{"formula": "SiO2 on Si(001) under 1.5% biaxial tension", "case": "Si atom (bonded to 4 Si at 2.36 to 2.37 Å; 8.7 Å into the Si from the interface) in a stack", "xc": "PBEsol ΔSCF on HSE06 geometries", "remark": "atoms' shifts narrowly missed their lab check; one small model of the interface; the frozen core made Si's shifts 12% too large in test molecules", "ΔE_B(Si 2p) referenced to the average line position inside the silicon [eV]": -0.01, "initial-state (IS) term of the Si 2p core-level shift (CLS) with the mean line inside the Si taken as zero [eV]": -0.01, "final-state (relaxation) component of the Si 2p chemical shift referenced to the mean peak position inside the silicon [eV]": 0.00}